With GGA-PBEsol, we obtain for ZrSiC2 (No. 186) (biaxial ε∥ = -3%, (10-10) plane) an energy relative to the unstrained cell of 22.57 meV/atom and a mean in-plane stress, positive in tension of -9.180 GPa.

With PBE+D3(BJ), we obtain for CsSnBr2I (Amm2) (+2% uniaxial strain along [001]) an energy relative to the unstrained cell of 1.248 meV/atom and a uniaxial stress, positive in tension of 0.465 GPa.

With TPSS, we obtain for MoCrN2 (No. 156) (-2% [1-100] uniaxial strain) a density of states within about 0.4 eV of the Fermi level of 0.525 states/eV per atom, an energy relative to the unstrained cell of 5.325 meV/atom and a uniaxial stress, positive in tension of -9.579 GPa.

Calculations on RbNa2Ni2F7 (I4/mmm) with PBE+U yield a largest spin moment on one atom of 1.820 μB.